First-principles data

RuV2 (I4/mmm); r2SCAN+rVV10; density: 8.58 g/cm³; cohesive energy: 5.89 eV/atom; states at Fermi level: 0.666 per eV per atom
SnPbS2 (Pmc21); r2SCAN+rVV10; density: 6.42 g/cm³; energy above competing phases: -2 meV/atom; cohesive energy: 3.78 eV/atom [lab value: SnPbS2 (teallite, Pnma): density 6.36 g/cm³ (measured specific gravity)]